First-principles data

PBE+D4 gives the monoclinic Hg3O2Cl2(001) surface (P21/c) (6.4 Å film) (remark: doubtful: it includes the strain energy of another functional's geometry) a specific surface energy of 0.5 J m⁻².

DFT (PBEsol) gives the (10-10) surface of WMo2 (P-3m1) (11.5 Å film) a specific surface energy of 3.4 J m⁻².